Computed values

An O atom (bonded to 1 In and 2 Ga; 2.52 Å from the defect) at an O vacancy holding one H (charge -1; as H on metal; the missing O was bonded to 2 Ga and 1 Zn; nearest metals Ga at 1.4 Å, Ga at 1.4 Å, Zn at 1.9 Å, Ga at 3.8 Å and In at 3.8 Å) in a-InGaZnO₄ at a low density of 5.24 g/cm³ was studied in r2SCAN (remark: such values missed their lab check; a learned potential made the glass; metals trap two of the electrons, and in HSE06 such forms are almost never as stable as charge +1), where its ¹⁷O QCC (C_Q) equals 4.93 MHz and its electric-field-gradient (EFG) asymmetry η equals 0.38.

Within r²SCAN-D4//ωB97X-D3(BJ), dissociative electron capture by gaseous FeI(CO)₃ to give Fe(CO)₃⁻ and atomic iodine (remark: not checked against measurements; a ground state's spin is unsure) is found to have a thermochemical threshold at 0 K of 0.53 eV.

the gas-phase dissociation InH(NMe2) → In(NMe2) + H was studied in r²SCAN-D4//ωB97X-D3(BJ) (remark: not checked against measurements), where its bond dissociation energy (BDE) at 0 K equals 1.19 eV.

An O atom (bonded to 3 In and 1 Ga; 3.16 Å from the defect) at interstitial H (charge -1; as H on metal; nearest metals In at 1.9 Å, Ga at 2.4 Å, In at 2.6 Å, Ga at 2.9 Å and In at 3.0 Å) in amorphous In-Ga oxide (In:Ga = 2:1) was studied in HSE06 on r²SCAN geometries (remark: such values missed their lab check; a learned potential made the glass; usually not the lowest form at this charge), where its ¹⁷O QCC (C_Q) equals -3.95 MHz.

Within rev-vdW-DF2, the reaction Ru(tmm)(CO)3* → Ru(tmm)(CO)2* + CO* on Ru(0001) precovered with 7.5 H per nm² (1.59 nm² cell, tmm: trimethylenemethane) (remark: this method missed its lab check on clean surfaces' barriers; an adsorbed state may be short-lived; no saddle, as the path falls straight to the products) is found to have an Ea along the proposed path (from the adsorbed reactant) of 0.04 eV.

Zn/Zr co-substituted wurtzite AlN with cation-site fractions of 8.33% Zn and 8.33% Zr ((0001) thin film under -3% biaxial strain, one quasirandom Al₄₀Zn₄Zr₄N₄₈ supercell, monodomain state) was studied in r2SCAN (remark: not checked against measurements), where its stiffness tensor element c11 equals 401 GPa, its stiffness tensor element c12 equals 179 GPa, its stiffness tensor element c13 equals 122 GPa, its stiffness tensor element c33 equals 399 GPa and its stiffness tensor element c44 equals 88 GPa.

Hf on a lattice site in germanium-I (uncharged, Hf shifted off its lattice site, akin to an interstitial next to a vacancy, 1E20 defects per cm³) was studied in r²SCAN + T-matrix and Boltzmann transport (remark: this method missed its lab check; rough, as its electronic state depends on the k-points), where its ⟨τph-def⁻¹⟩ at 0.5 THz (IFC perturbation only) equals 0.74 ns⁻¹, its ⟨τph-def⁻¹⟩ at 1 THz (IFC perturbation only) equals 54 ns⁻¹, its ⟨τph-def⁻¹⟩ at 1.5 THz (IFC perturbation only) equals 120 ns⁻¹, its ⟨τph-def⁻¹⟩ at 2 THz (IFC perturbation only) equals 93 ns⁻¹, its ⟨τph-def⁻¹⟩ at 3 THz (IFC perturbation only) equals 140 ns⁻¹ and its ⟨τph-def⁻¹⟩ at 4 THz (IFC perturbation only) equals 230 ns⁻¹.

a Si dangling bond (backed by two Ge and one O) with B in place of the Si near the interface of HfO2/SiO2 on Si0.75Ge0.25(001) strained to Si (0.4 Å into Si₀.₇₅Ge₀.₂₅ from interface 4, bottom Si₀.₇₅Ge₀.₂₅ (001) face / SiO₂) was studied in HISS (remark: one site in one model; shallow levels aren't counted), where its thermodynamically stable charge state for all Fermi levels in the Si₀.₇₅Ge₀.₂₅ gap equals 0.00 e.